DFT results

We ran DFT-r2SCAN on tetragonal InGd3Si (I4/mcm) and found that its shear modulus is 36 GPa and its Young's modulus is 90 GPa.